DFT results

rSCAN predicts that an ultrathin sheet of Bi2 Sb4 Te9 (-1% biaxial strain in its plane) has a theoretical min. direct gap of 1.164 eV.